1. W2RuAl5 (P4/mmm), Pb substituting for Al (next to 8 Al and 4 W), 1 in 20: HSE density of states within about 0.4 eV of the Fermi level 0.425 states/eV per atom
2. Ba2CaFeO6(110) surface (Fm-3m), 11.5 Å thick layer: BEEF-vdW work function 5.21 eV
3. Sr2CaI6, neutral Sr vacancy in a sheet, 45-atom cell: HSE theoretical widest gap near the Fermi level 3.982 eV, theoretical gap between filled and empty levels 0.688 eV, net spin moment of the cell 2 μB, largest spin moment on one atom 0.468 μB
4. Sr3CaF8 (I4/mmm), Ag substituting for Ca, 1 in 4: r²SCAN substitution energy 9.68 eV
5. CaMgAuIn(010) surface (Cmc21), 5.2 Å thick layer: GGA-PBEsol theoretical band gap 0.00 eV
6. Y3Au2Ga (P4/mmm): HSE bulk modulus 80 GPa
7. Pd4Au3Al (I4/mmm), neutral Al-on-Au antisite defect (next to 4 Al and 8 Pd), 32 atoms/cell: OFR2 density of states within about 0.4 eV of the Fermi level 0.294 states/eV per atom
8. BaPt3Cu2 (P6/mmm), Rb on the Ba site, sublattice concentration 1/6: PET-OMAD-S (machine-learned potential) substitution energy 2.38 eV
9. Sr2Pd4PSb3 (P-4m2), Sn substituting for Sb (4-fold site), 1 in 12: OFR2 (remark: doubtful: it includes the strain energy of another functional's geometry) substitution energy 0.20 eV
10. SrAgIn2Sn(100) surface (I4mm), 6.9 Å thick layer: r²SCAN surface energy 0.62 J/m²
11. Sr5Ga2Al3Sn (P-6m2), neutral Al vacancy, 33-atom host supercell, chemical potentials taken from the elemental phases: HSE (remark: doubtful: it includes the strain energy of another functional's geometry) formation energy 1.56 eV
12. LuLaO2 (R-3m): HSE density of states within about 0.4 eV of the Fermi level 0.158 states/eV per atom